According to DFT-HSE06, neutral interstitial C (Cᵢ) in filled β-Mn-type Mo₃Ni₂N (24-atom cell, from the pure elements) (remark: doubtful: it includes the strain energy of another functional's geometry) has an E_f of 1.6 eV.
At the r2SCAN+rVV10 level, a neutral Pb-site vacancy (V_Pb) in Pb₂CdTe₃ in No. 71 (30-atom cell, from the pure elements) (remark: doubtful: it includes the strain energy of another functional's geometry) shows an E_f of 2.0 eV.
At the DFT-HSE06 level, a neutral C-site vacancy (V_C) (site 2 of 6) in ordered W₀.₅Mo₀.₅Si₂C₃ in No. 156 (48-atom cell, from the pure elements) (remark: doubtful: it includes the strain energy of another functional's geometry) shows an E_f of 2.1 eV.
At the DFT-HSE06 level, a neutral Sc vacancy in Sc2TeS in P63/mmc (32-atom cell, from the pure elements) (remark: doubtful: it includes the strain energy of another functional's geometry) shows an E_f of 1.3 eV.
At the DFT-PBEsol level, neutral Zn on the Cd site (Zn_Cd) in ordered Cd₀.₅Zn₀.₅Se in No. 122 (32-atom cell, from the pure elements) shows an E_f of -0.1 eV.
At the DFT-r2SCAN level, a neutral Rh-site vacancy (V_Rh) in Ir₇Rh in No. 225 (32-atom cell, Rh-rich) (remark: doubtful) shows an E_f of 1.8 eV.
According to SevenNet-l3i5 (machine-learned potential), a neutral Pd vacancy (site 4 of 5) in ZrPd14Sn in P4/mmm (32-atom cell, from the pure elements) has an E_f of 1.0 eV.
At the PET-OMat-S (machine-learned potential) level, a neutral Ga-site vacancy (V_Ga) (site 3 of 3) in Mg₆InGa₅ in No. 12 (24-atom cell, from the pure elements) shows an E_f of 0.6 eV.
According to DFT-PBEsol, a neutral Si-site vacancy (V_Si) in YNiCuSi₂ in No. 119 (25-atom cell, from the pure elements) has an E_f of 3.0 eV.
According to DFT-r2SCAN, a neutral La-site vacancy (V_La) in CaLa₂Cu₄Si₄ in No. 71 (33-atom cell, from the pure elements) has an E_f of 4.7 eV.
At the r2SCAN+D3(BJ)-ATM level, a neutral Sn-site vacancy (V_Sn) in SrAu₄Sn in No. 216 (24-atom cell, from the pure elements) (remark: doubtful) shows an E_f of 0.4 eV.
At the DFT-r2SCAN level, a neutral Pb interstitial (Pbᵢ) in Pb₇SSe₂Te₄ in No. 1 (28-atom cell, from the pure elements) (remark: doubtful: it includes the strain energy of another functional's geometry) shows an E_f of 2.7 eV.